DFT results

* Pb4CGe3 (Amm2, #38): TPSS calculated band gap 0.00 eV
* TiCr3O6 (R3, #146): rev-vdW-DF2+U (remark: doubtful) calculated band gap 0.94 eV